Calculations on the point defect Bi_Si in sinoite (disilicon dinitride oxide) (minimum-energy configuration at every charge state) with HSE06 (remark: not checked against measurements) yield a relaxation volume (charge +1, Fermi level at the valence band top) of 9.5 Å³, a relaxation volume (charge +1, Fermi level at the conduction band bottom) of 18.7 Å³, a slope of the formation energy with tensile biaxial strain in the (001) plane (charge +1, Fermi level at the valence band top) of -145 meV/% and a slope of the formation energy with tensile strain under uniaxial stress along [100] (charge +1, Fermi level at the valence band top) of -60 meV/%.
Calculations on the reaction NiCp(NO)* → Ni(cyclo[CCHCHCHCH])(NO)* + H* on Ni-terminated δ-Ni2Si(100) (axes b < a < c) precovered with 13.4 Si per nm² (surface cell area 1.05 nm²) with optB88-vdW//rev-vdW-DF2 (remark: the same calculation in rev-vdW-DF2 missed its lab check on clean surfaces' barriers; the surface itself rearranges) yield an energy of the transition state relative to the gas-phase reactant of -1.13 eV.